First-principles data

(10-14)-oriented Ba₂CuO₂I surface (R-3m, no. 166) by r2SCAN+rVV10 → IP 3.86 eV